Calculated properties

| crystal | space group | functional | number of 6d electrons per thorium atom in filled states | number of 5f electrons per thorium atom in filled states | mean energy of the filled thorium 5f states measured from the valence band edge [eV] | number of 5p electrons per iodine atom in filled states | mean energy of the filled iodine 5p states measured from the valence band edge [eV] | number of 4p electrons per bromine atom in filled states |
|---|---|---|---|---|---|---|---|---|
| ThIBr | P3m1 | r2SCAN+rVV10 | 2.8 | 0.5 | -1.93 | 5.0 | -3.64 | 5.2 |